Computed values

Task: estimate the r2SCAN+rVV10 result for Rb2Ca3Si4Te4O24 (R-3).
Answer: volume per atom 12.4 Å^3/atom

Task: estimate the hybrid DFT (HSE06) result for ordered Ga0.5Al1.5O3 (Imm2).
Answer: volume per atom 9.5 Å^3/atom

Q: What does DFT (r2SCAN) give for Zr2NTe2 (P-3m1)?
A: The volume per atom is 22.2 Å^3/atom.

Q: What does DFT (r2SCAN) give for La15Al16O48 (R32)?
A: The volume per atom is 11.0 Å^3/atom.